Computed values

| formula | case | theory | remark | result |
|---|---|---|---|---|
| thermal ALD of Ru on Ru(0001) using Ru(CO)5 and (CH3)2NNH2 | doses: 10 Pa for 2 s then 100 Pa for 10 s, with 5 s purges | a mean-field microkinetic model on RPBE//rev-vdW-DF2 (worse than guessing on published processes) | this model missed its lab check; the model has no sink for the precursor's carbon, so any that stays limits growth; unlimited, CVD-like growth from an endless supply of gas, with solid C favoured | net Ru GPC at 100 °C 580 atoms/nm²; net Ru GPC at 200 °C 98000 atoms/nm²; net Ru GPC at 300 °C 140000 atoms/nm² |
| thermal ALD of RuSi on Ru/Si-terminated CsCl-type RuSi(110) from Ru(C6H6)(chd), then SiHCl3, then H2 | doses: 10 Pa for 2 s then 100 Pa for 10 s then 100 Pa for 10 s, with 5 s purges, chd: 1,3-cyclohexadiene | a mean-field microkinetic model on r2SCAN+rVV10//rev-vdW-DF2 (worse than guessing on published processes) | this model missed its lab check; growth from the precursor alone may be false; the model has no sink for the precursor's carbon, so any that stays limits growth; some by-products' volatility is assumed; self-limited growth, with solid SiC favoured; the amount may depend on the film's assumed reach | net Ru GPC at 400 °C 0.41 atoms/nm²; net Si GPC at 400 °C 0.58 atoms/nm² |